Crystal & Symmetry & measured & Theory & Result \\
\hline
Cs2SiF6 & Fm-3m & - & r2SCAN meta-GGA & r2SCAN-calculated gap in the absence of spin-orbit effects 8.09 eV \\
tetragonal Pd9CuSb2 (palladium copper antimonide) & P4/mmm, no. 123 & - & r2SCAN meta-GGA & Sb quadrupolar coupling constant C_Q (absolute value) 21.5 MHz; highest nuclear quadrupole resonance frequency of antimony 6.44 MHz \\
monoclinic La8Co2C (lanthanum cobalt carbide) & C2/m, no. 12 & - & r2SCAN meta-GGA & C11 30.8 GPa; C12 10.5 GPa; C13 19.0 GPa; C22 62.5 GPa; C23 12.2 GPa; C33 31.7 GPa \\
rhombohedral KSmSe2 (potassium samarium selenide) & R-3m, no. 166 & - & r2SCAN+rVV10 & CBM effective mass 0.52 m_0 \\
V4SiC3 & P63/mmc & - & r2SCAN meta-GGA & partial DOS of V 3d states at E_F per eV and V atom 1.20; partial DOS of Si 3p states at E_F per eV and Si atom 0.34; partial DOS of C 2p states at E_F per eV and C atom 0.12 \\
hexagonal BaNiCuSi (barium nickel copper silicide) & P63mc, no. 186 & - & r2SCAN meta-GGA & Im ε_inter at ħω = 0.5 eV 30; Im ε_inter at ħω = 0.75 eV 19; Im ε_inter at ħω = 1 eV 18; Im ε_inter at ħω = 1.25 eV 18; Im ε_inter at ħω = 1.5 eV 14; Im ε_inter at ħω = 2 eV 9.8 \\
orthorhombic RbH2SI & Pmma, no. 51 & - & HSE06 hybrid DFT & theoretical band-gap energy 4.80 eV \\
hexagonal CsMo3Se3 (cesium molybdenum selenide) & P63/m, no. 176 & density = 6.15 g/cm³ (X-ray density) & r2SCAN+rVV10 & shear modulus G 20.2 GPa; Young's modulus 51.1 GPa; Poisson ratio (ν) 0.27; density 6.15 g/cm³; hydrostatic bulk modulus 28.9 GPa; universal elastic anisotropy index 4.2 \\
Cs2Pb2O3 & I213 & - & HSE06 hybrid DFT & theoretical band-gap energy 2.46 eV \\
monoclinic intermetallic Mg2RhSn2 & C2/m, no. 12 & - & r2SCAN meta-GGA & cell volume per atom 21.4 A^3/atom \\
α-bismuth tantalate & - & - & r2SCAN meta-GGA & number of 6s electrons per bismuth atom in filled states 1.7; occupied Bi 6s band center relative to the valence band maximum -7.94 eV; number of 6p electrons per bismuth atom in filled states 1.3; occupied Bi 6p band center relative to the valence band maximum -3.53 eV; number of 5d electrons per tantalum atom in filled states 2.3; occupied Ta 5d band center relative to the valence band maximum -3.68 eV \\
monoclinic NaCuPuTeSe2 & P21/m, no. 11 & - & r2SCAN+rVV10 & centroid of the occupied Te 5s PDOS (E_F = 0) -10.94 eV; number of 5p electrons per tellurium atom in filled states 4.5; centroid of the occupied Te 5p PDOS (E_F = 0) -2.37 eV; number of 4p electrons per selenium atom in filled states 4.6; centroid of the occupied Se 4p PDOS (E_F = 0) -2.59 eV \\